Calculated properties

formula & symmetry & system & functional & remark & result \\
\hline
rocksalt USb(0 0 1) slab & - & 12.2 Å thick layer & DFT (LDA) & - & net magnetic moment 1.30 μB/atom \\
Ta$_{2}$NbRu$_{2}$Cu & - & (110)-oriented film, approx. thickness 8 Å, Ir instead of the outermost Ru & vdW-DF3-opt2 & - & work function 4.49 eV \\
LaV6Sn6 & P6/mmm & (10-11) surface, 12.7 Å film & BLYP & - & density of states within about 0.2 eV of the Fermi level 0.692 states/eV per atom \\
cubic Ba$_{2}$ScPbO$_{6}$ & Fm-3m, no. 225 & neutral carbon in an interstitial position (C$_{i}$), 30 atoms/cell & hybrid DFT (HSE06) & doubtful: the average over energy may be far from the value at the Fermi level itself, and can even change the other way & density of states within about 0.4 eV of the Fermi level 0.088 states/eV per atom \\
tetragonal CaVF$_{4}$ & I4$_{1}$md, no. 109 & oxygen substitutional on fluorine (O$_{F}$) (next to 1 Ca and 2 V), substituted fraction x = 1/16 & r²SCAN+rVV10 & - & net spin moment of the cell 11 μB; largest spin moment on one atom 2.399 μB \\
rhombohedral Pd$_{3}$NiSb$_{8}$ & R-3, no. 148 & neutral carbon in an interstitial position (C$_{i}$), 24 atoms/cell & TM & - & density of states within about 0.4 eV of the Fermi level 0.395 states/eV per atom \\
Ga2S2Te & I41md & Se substituting for Ga, 1 in 12 & vdW-DF2 & - & net spin moment of the cell 1 μB; largest spin moment on one atom 0.379 μB \\
rhombohedral Ta$_{4}$V$_{3}$C$_{7}$ & R-3m, no. 166 & phosphorus substitutional on carbon (P$_{C}$) (site 4 of 4), 4.76% P substitution & optB86b-vdW & - & density of states within about 0.4 eV of the Fermi level 0.475 states/eV per atom \\
GaGeO3 & P-31m & Si substituting for Ga, 1 in 6 & DFT (r2SCAN) & - & lattice constant a 4.943 Å; lattice constant c 5.973 Å; mean distance from the doped site to its 6 nearest neighbours 1.814 Å; change in volume per atom 1.057 % \\
tetragonal RhAl$_{3}$ & P4$_{2}$/mnm, no. 136 & gallium substitutional on aluminum (Ga$_{Al}$) (2-fold site), substituted fraction x = 1/24 & DFT (PBEsol) & - & substitution energy 0.10 eV \\
In2TiO3 & Pnma & (100) surface, 17.9 Å film & hybrid DFT (HSE06) & - & electron affinity 3.09 eV \\
rhombohedral In$_{3}$Ga$_{2}$PSb$_{4}$(11-20) slab & R3m, no. 160 & 4.4 Å thick layer & hybrid DFT (HSE06) & - & electron affinity 3.59 eV \\